Mo (Im-3m), Ta on Mo's site, 108-site supercell
functional: r2SCAN
atomic magnetic moment of tantalum: 0.00 Bohr magnetons